PET-OMAD-S (machine-learned potential) gives MgCu4In (F-43m) a longitudinal acoustic velocity (polycrystalline average) of 4.566 km s⁻¹, a transverse wave speed c<sub>T</sub> in a polycrystalline solid of 2.386 km s⁻¹ and a θ<sub>D</sub> from elastic constants of 329.4 K.
PBEsol gives SrAgZn2Ga (Imm2) a longitudinal acoustic velocity (polycrystalline average) of 3.639 km s⁻¹, a transverse wave speed c<sub>T</sub> in a polycrystalline solid of 1.698 km s⁻¹ and a θ<sub>D</sub> from elastic constants of 208.2 K.
PBEsol predicts that Cu3 Ga1 O6 Sc2 (C2/m, No. 12) (remark: doubtful: it relaxed to a cell whose proportions differ from the given one's by over 8%) has a longitudinal acoustic velocity (polycrystalline average) of 6.503 km s⁻¹, a transverse wave speed c<sub>T</sub> in a polycrystalline solid of 3.069 km s⁻¹ and a θ<sub>D</sub> from elastic constants of 448.2 K.
PBEsol predicts that Mg2Cd2S3Se (Cm) has a longitudinal acoustic velocity (polycrystalline average) of 4.543 km s⁻¹, a transverse wave speed c<sub>T</sub> in a polycrystalline solid of 2.085 km s⁻¹ and a θ<sub>D</sub> from elastic constants of 241.0 K.
PBEsol predicts that Ba1 Cu1 In1 Sn2 (Imm2, No. 44) has a longitudinal acoustic velocity (polycrystalline average) of 3.586 km s⁻¹, a transverse wave speed c<sub>T</sub> in a polycrystalline solid of 1.980 km s⁻¹ and a θ<sub>D</sub> from elastic constants of 222.6 K.
PET-MAD-S 1.6+D3(BJ) (machine-learned potential) predicts that Fr2AgAsCl6 (Fm-3m) has a longitudinal acoustic velocity (polycrystalline average) of 3.449 km s⁻¹, a transverse wave speed c<sub>T</sub> in a polycrystalline solid of 1.867 km s⁻¹ and a θ<sub>D</sub> from elastic constants of 204.8 K.
PBEsol predicts that Ag4 In1 (C2/m, No. 12) has a longitudinal acoustic velocity (polycrystalline average) of 3.692 km s⁻¹, a transverse wave speed c<sub>T</sub> in a polycrystalline solid of 1.559 km s⁻¹ and a θ<sub>D</sub> from elastic constants of 202.1 K.
r2SCAN gives As4 Ga6 P1 Sb1 (Pmm2, No. 25) a longitudinal acoustic velocity (polycrystalline average) of 5.031 km s⁻¹, a transverse wave speed c<sub>T</sub> in a polycrystalline solid of 2.958 km s⁻¹ and a θ<sub>D</sub> from elastic constants of 341.9 K.
HISS predicts that Cu4TiTe2S2 (Fmm2) has a longitudinal acoustic velocity (polycrystalline average) of 4.015 km s⁻¹, a transverse wave speed c<sub>T</sub> in a polycrystalline solid of 2.255 km s⁻¹ and a θ<sub>D</sub> from elastic constants of 271.0 K.
PBEsol gives Ag2 Ga2 S1 Te3 (C2, No. 5) a longitudinal acoustic velocity (polycrystalline average) of 3.631 km s⁻¹, a transverse wave speed c<sub>T</sub> in a polycrystalline solid of 1.776 km s⁻¹ and a θ<sub>D</sub> from elastic constants of 197.2 K.
PBEsol predicts that Al2 Cu2 Pt1 (Cm, No. 8) has a longitudinal acoustic velocity (polycrystalline average) of 5.127 km s⁻¹, a transverse wave speed c<sub>T</sub> in a polycrystalline solid of 2.586 km s⁻¹ and a θ<sub>D</sub> from elastic constants of 365.2 K.
PBEsol predicts that Ga1 Pt1 W6 (Pm-3, No. 200) has a longitudinal acoustic velocity (polycrystalline average) of 5.126 km s⁻¹, a transverse wave speed c<sub>T</sub> in a polycrystalline solid of 2.748 km s⁻¹ and a θ<sub>D</sub> from elastic constants of 367.7 K.
MACE-MPA-0 (machine-learned potential) predicts that Hf1 Ir1 Y1 Zn1 (F-43m, No. 216) has a longitudinal acoustic velocity (polycrystalline average) of 3.606 km s⁻¹, a transverse wave speed c<sub>T</sub> in a polycrystalline solid of 1.358 km s⁻¹ and a θ<sub>D</sub> from elastic constants of 170.7 K.
PBEsol gives Cd3 Y2 Zn1 Zr2 (I4mm, No. 107) a longitudinal acoustic velocity (polycrystalline average) of 4.107 km s⁻¹, a transverse wave speed c<sub>T</sub> in a polycrystalline solid of 2.002 km s⁻¹ and a θ<sub>D</sub> from elastic constants of 238.7 K.
GAM predicts that Al1 Ga1 In2 Te4 (Cm, No. 8) (remark: doubtful: it relaxed to a cell whose proportions differ from the given one's by over 8%) has a longitudinal acoustic velocity (polycrystalline average) of 1.884 km s⁻¹, a transverse wave speed c<sub>T</sub> in a polycrystalline solid of 1.021 km s⁻¹ and a θ<sub>D</sub> from elastic constants of 99.94 K.
PET-OMat-S (machine-learned potential) gives Cu1 N1 V3 (Pm-3m, No. 221) a longitudinal acoustic velocity (polycrystalline average) of 6.641 km s⁻¹, a transverse wave speed c<sub>T</sub> in a polycrystalline solid of 2.922 km s⁻¹ and a θ<sub>D</sub> from elastic constants of 430.9 K.
PET-OMAD-S (machine-learned potential) gives antiperovskite La3InO (Pm-3m) a longitudinal acoustic velocity (polycrystalline average) of 3.685 km s⁻¹, a transverse wave speed c<sub>T</sub> in a polycrystalline solid of 1.839 km s⁻¹ and a θ<sub>D</sub> from elastic constants of 208.2 K.
PBEsol predicts that Hf1 S3 Ti2 (P-62c, No. 190) has a longitudinal acoustic velocity (polycrystalline average) of 6.646 km s⁻¹, a transverse wave speed c<sub>T</sub> in a polycrystalline solid of 3.955 km s⁻¹ and a θ<sub>D</sub> from elastic constants of 526.4 K.
PBEsol gives Cu2 La2 Sn1 (Immm, No. 71) a longitudinal acoustic velocity (polycrystalline average) of 3.833 km s⁻¹, a transverse wave speed c<sub>T</sub> in a polycrystalline solid of 1.964 km s⁻¹ and a θ<sub>D</sub> from elastic constants of 230.9 K.
PET-OMat-S (machine-learned potential) predicts that Ba1 Ca1 In1 Zn1 (F-43m, No. 216) has a longitudinal acoustic velocity (polycrystalline average) of 3.133 km s⁻¹, a transverse wave speed c<sub>T</sub> in a polycrystalline solid of 1.716 km s⁻¹ and a θ<sub>D</sub> from elastic constants of 178.7 K.
PBEsol predicts that Ta3NbNi2 (Amm2) has a longitudinal acoustic velocity (polycrystalline average) of 4.680 km s⁻¹, a transverse wave speed c<sub>T</sub> in a polycrystalline solid of 2.204 km s⁻¹ and a θ<sub>D</sub> from elastic constants of 298.7 K.
PBEsol gives Mo4 Nb1 W1 (Cmmm, No. 65) a longitudinal acoustic velocity (polycrystalline average) of 6.084 km s⁻¹, a transverse wave speed c<sub>T</sub> in a polycrystalline solid of 3.211 km s⁻¹ and a θ<sub>D</sub> from elastic constants of 426.9 K.
HSE06 predicts that Ag3 Bi6 Ni1 Pt2 (R-3, No. 148) has a longitudinal acoustic velocity (polycrystalline average) of 2.989 km s⁻¹, a transverse wave speed c<sub>T</sub> in a polycrystalline solid of 1.376 km s⁻¹ and a θ<sub>D</sub> from elastic constants of 160.3 K.
PBEsol gives Ge2 Si2 V1 W1 (Cm, No. 8) a longitudinal acoustic velocity (polycrystalline average) of 6.651 km s⁻¹, a transverse wave speed c<sub>T</sub> in a polycrystalline solid of 4.146 km s⁻¹ and a θ<sub>D</sub> from elastic constants of 567.6 K.
PET-OMat-S+D3(BJ) (machine-learned potential) predicts that B6 P5 Sb1 (P31m, No. 157) has a longitudinal acoustic velocity (polycrystalline average) of 9.440 km s⁻¹, a transverse wave speed c<sub>T</sub> in a polycrystalline solid of 6.083 km s⁻¹ and a θ<sub>D</sub> from elastic constants of 860.8 K.
PET-OMAD-S (machine-learned potential) gives Sc3BSn (Pm-3m) a longitudinal acoustic velocity (polycrystalline average) of 6.238 km s⁻¹, a transverse wave speed c<sub>T</sub> in a polycrystalline solid of 3.898 km s⁻¹ and a θ<sub>D</sub> from elastic constants of 475.1 K.
MACE-MPA-0 (machine-learned potential) gives Cs2 H6 K1 Ru1 (Fm-3m, No. 225) a longitudinal acoustic velocity (polycrystalline average) of 3.216 km s⁻¹, a transverse wave speed c<sub>T</sub> in a polycrystalline solid of 1.689 km s⁻¹ and a θ<sub>D</sub> from elastic constants of 218.7 K.
PBEsol predicts that AgInSb (Ima2) has a longitudinal acoustic velocity (polycrystalline average) of 3.245 km s⁻¹, a transverse wave speed c<sub>T</sub> in a polycrystalline solid of 1.278 km s⁻¹ and a θ<sub>D</sub> from elastic constants of 152.3 K.
SevenNet-l3i5 (machine-learned potential) gives MgYPdAu (F-43m) a longitudinal acoustic velocity (polycrystalline average) of 3.223 km s⁻¹, a transverse wave speed c<sub>T</sub> in a polycrystalline solid of 0.714 km s⁻¹ and a θ<sub>D</sub> from elastic constants of 89.15 K.
PBEsol predicts that As1 Bi1 Fe4 (Imma, No. 74) has a longitudinal acoustic velocity (polycrystalline average) of 3.664 km s⁻¹, a transverse wave speed c<sub>T</sub> in a polycrystalline solid of 1.877 km s⁻¹ and a θ<sub>D</sub> from elastic constants of 253.9 K.
HSE06 gives Se4 W2 Zn1 (Fd-3m, No. 227) a longitudinal acoustic velocity (polycrystalline average) of 3.954 km s⁻¹, a transverse wave speed c<sub>T</sub> in a polycrystalline solid of 1.707 km s⁻¹ and a θ<sub>D</sub> from elastic constants of 208.7 K.
PBEsol predicts that N2 Ti3 Zn2 Zr1 (Pm, No. 6) has a longitudinal acoustic velocity (polycrystalline average) of 6.241 km s⁻¹, a transverse wave speed c<sub>T</sub> in a polycrystalline solid of 3.396 km s⁻¹ and a θ<sub>D</sub> from elastic constants of 474.5 K.